Calculated properties

The etch step *Ru + *OH + HBr(g) → *Ru-Br + H2O(g) (HBr turning OH into H2O; once the site has reacted with 1 HBr) on Ru(0001), with a quarter layer of O in hcp hollows (2×2) (surface area of 1.01 nm² per cell) was studied in r2SCAN+rVV10 (remark: the reference surface relaxed to a lower form; the saddle covers only a later part of the step; the saddle may be that of another motion), where its ruthenium-bromine distance in the transition-state geometry, for the bond that forms equals 3.80 angstrom, its oxygen-hydrogen distance in the transition-state geometry, for the bond that forms equals 0.98 angstrom, its Br-H separation at the saddle point (bond broken in the reaction) equals 2.22 angstrom, its O–Ru separation at the saddle point (shortest of 3 bonds broken in the reaction) equals 2.18 angstrom, its length of the longest of 3 scissile O-Ru bonds in the transition-state geometry equals 3.41 angstrom and its ω$_{imag}$ at the TS, lower bound on its absolute value equals 33 cm⁻¹.